Simulation summary

Calculations on tetragonal Na2MgH4 in I4/mmm with optB86b-vdW yield a V/N of 12.3 A^3/atom. Calculations on orthorhombic MgNi2Si2 in Cmcm with r2SCAN yield a formation energy of -0.41 eV atom⁻¹.